## Al on Zr's site in amorphous Zr61Ni39, mean over sites
r2SCAN results
remark: not checked against measurements; a learned potential made the glass; only 2 sites gave a value; sites were chosen for an easy hop of the host's atom
barrier to hop into a neighbouring Zr vacancy: 1.29 eV

## substitutional Ru on the Zr site in amorphous Zr41Si11N48, mean over sites
r2SCAN results
remark: not checked against measurements; a learned potential made the glass; some hops don't start from their lowest state; some hops end in hardly any well; sites were chosen for an easy hop of the host's atom
barrier to hop into a neighbouring Zr vacancy: 1.55 eV

## substitutional Cu on the Zr site in amorphous ZrB2, mean over sites
r2SCAN results
remark: not checked against measurements; a learned potential made the glass; some hops end in hardly any well; sites were chosen for an easy hop of the host's atom
barrier to hop into a neighbouring Zr vacancy: 0.63 eV

## substitutional Cu on the Zr site in amorphous Zr41Si11N48, mean over sites
RPBE on r²SCAN geometries results
remark: not checked against measurements; a learned potential made the glass; other atoms move most in some hops; some hops don't start from their lowest state; only 2 sites gave a value; sites were chosen for an easy hop of the host's atom
barrier to hop into a neighbouring Zr vacancy: 0.13 eV